Calculated properties

missing oxygen atom in amorphous In-Ga-Zn oxide with In, Ga and Zn in the atomic ratio 2:1:2 by DFT (r2SCAN) (remark: a learned potential made the glass; not checked against measurements; the RPA puts such levels lower in energy) => standard deviation over samples of the +2/0 occupancy level, each charge at its most stable site 0.12 eV
H at an interstitial site in amorphous In-Ga-Zn oxide (In:Ga:Zn = 10:1:1 at. ratio) by hybrid DFT (HSE06) (remark: a learned potential made the glass; not checked against measurements; the RPA puts such levels lower in energy; some of its traps are shallow in r2SCAN, and may ionise in a larger cell) => standard deviation over samples of the +1/-1 occupancy level, each charge at its most stable site 0.11 eV
missing oxygen atom in amorphous In-Ga-Zn oxide with In, Ga and Zn in the atomic ratio 3:1:2 by DD-PBE0 (remark: a learned potential made the glass; not checked against measurements; some of its traps are shallow in r2SCAN, and may ionise in a larger cell) => standard deviation over samples of the +2/0 occupancy level, each charge at its most stable site 0.17 eV